DFT results

Q: What does PET-OMat-S (machine-learned potential) give for the B2 NiAl (1 1 0) surface (Pm3̄m) (4.0 Å thick film)?
A: The γ_surf is 1.60 J m-2.

Q: What does PBE give for the ordered Ta₀.₅Nb₀.₅Tc (1 1 0) surface (Fm3̄m) (4.5 Å thick film)?
A: The γ_surf is 2.64 J m-2.

Q: What does SevenNet-l3i5 (machine-learned potential) give for the WC-type MoN (112̄0) surface (P6̄m2) (4.3 Å thick film)?
A: The γ_surf is 1.70 J m-2.

Task: estimate the revPBE result for the (001) surface of Au3Cd2 (C2/m) (9.5 Å film) (remark: doubtful: it includes the strain energy of another functional's geometry).
Answer: γ_surf 0.71 J m-2